{"formula": "the reaction CCHCHCCHCHCH2CO* → CCHCHCCHCHCHCO* + H* on Rh(211)", "xc": "harmonic transition-state theory on r2SCAN+rVV10//rev-vdW-DF2", "remark": "the same calculation in rev-vdW-DF2 missed its lab check on barriers; the slab's lower magnetic state isn't used", "log₁₀ of the forward rate constant kf (s⁻¹) at 200 °C": 6.3, "log₁₀ of the forward rate constant kf (s⁻¹) at 300 °C": 7.5, "log₁₀ of the forward rate constant kf (s⁻¹) at 400 °C": 8.4, "log10 of the reverse reaction rate per site in s⁻¹ at unit coverages and 300 °C": 4.6}
{"formula": "OH adsorbed on amorphous SiO2 with 4.1 OH per nm²", "case": "undissociated, 0.69 molecules/nm²", "xc": "RPBE-D3//r2SCAN+rVV10", "remark": "the same calculation in r2SCAN+rVV10 missed its lab check; distant slab atoms move, so it may depend on the cell's size; one small patch, and a learned potential made the glass; the surface is metastable, as it has a lower form; a bond of the surface opens", "adsorption energy (negative if bound) [eV]": -1.01}
{"formula": "GaAs", "case": "N–vacancy defect pair (N_{As}–V_{As}), charge-state-specific ground-state geometry", "xc": "r²SCAN", "trap level Et − Ev (-/+) [eV]": 0.52, "linear pressure coefficient of ε(+1/-1) − E_VBM [meV/GPa]": -52, "pressure coefficient of the energy separation from the (+1/-1) level up to the CBM [meV/GPa]": 163}
{"formula": "gas-phase dissociation AlMeF2 → AlF2 + CH3", "xc": "B2GP-PLYP-D3(BJ)//ωB97X-D3(BJ)", "remark": "not checked against measurements", "energy required to break the bond at T = 0 K [eV]": 3.55}